Ag2Cu2Li (Cmcm); r²SCAN; cell volume per atom 14.2 Å3/atom
Al8As3P4Sb (P3m1), -0.75% [11-20] uniaxial strain; SevenNet-0 (machine-learned potential); cell volume per atom 22.7 Å3/atom